With HSE06 hybrid DFT, we obtain for HfTi2SiO8 (100) [Cmm2, orthorhombic] (9.6 Å film) an E_vac − E_VBM of 8.4 eV.